DFT results

When silicon on the hafnium site (Si_Hf) in m-hafnium(IV) oxide (substituted fraction x = 1/8) is calculated with SevenNet-0 (machine-learned potential), the substitution energy is 4.32 eV.